| crystal | case | functional | mean Born effective charge on Y atoms [e] | mean Born effective charge on Zr atoms [e] | mean Born effective charge on O atoms [e] |
|---|---|---|---|---|---|
| polar orthorhombic (Pca21) ZrO2 with Y on 6.25% of the cation sites and compensating vacancies on 1.56% of the O sites | (111) film at -1% biaxial strain, one quasi-random Zr30Y2O63 cell | r2SCAN+rVV10 | 3.99 | 5.34 | -2.67 |